When CH3CH2CH2 on the (10-15) surface of ruthenium is calculated with rev-vdW-DF2, the net Bader charge of the adsorbate is -0.19 e, the adsorption-induced work function shift Δφ for a surface area of 1.35 nm² per adsorbate is -0.49 eV and the maximum harmonic vibrational wavenumber of the adsorbate is 3027 cm^-1.